{"formula": "Zn at the Σ3 (111)[1-10] symmetric tilt grain boundary in bcc Mo", "case": "one solute atom per 0.69 nm²", "xc": "r2SCAN meta-GGA", "remark": "this method missed its lab check", "minimum segregation energy over all sites, relative to a substitutional site in bulk Mo (negative if bound) [eV]": -0.61}